Crystal, Case, Theory, Remark, d(Cl–Ti) [Å], Cl(adsorbate)-Al(surface) bond distance [Å], z coordinate relative to the highest non-hydrogen atom of the slab without adsorbate [Å]
clean amorphous Al₂O₃ surface, "Cl atom (bonded to Ti, and to Al of the surface; one of 2 alike) of intact adsorbed TiCl4, θ = 0.90 nm⁻²", r2SCAN+rVV10, "one small patch, and a learned potential made the glass; at best metastable, as a reacted form is lower", 2.52, 2.22, 1.6